Calculated properties

crystal; space group; method; result
Mg₂Ca₂SiGe₅; Pm; DFT (PBEsol); "average DOS within approximately ±0.4 eV of the Fermi level 0.278 states/eV per atom; ω_max(Γ) of the simulation cell 347.4 cm^-1; alloy formation enthalpy from the Pmn21 parent compounds CaMgSi₃ and CaMgGe₃ -15.19 meV per atom"
Pd₈Pt₂NbTa; C2/m; DFT (PBEsol); average DOS within approximately ±0.4 eV of the Fermi level 0.659 states/eV per atom